{"formula": "melt-quenched amorphous O0.6Al0.4", "case": "phosphorus-on-oxygen substitution (P_O), arithmetic mean over sites", "xc": "HSE06 hybrid DFT", "remark": "this method failed its lab check; a learned potential made the glass", "effective correlation energy U (charge 0) [eV]": 0.26}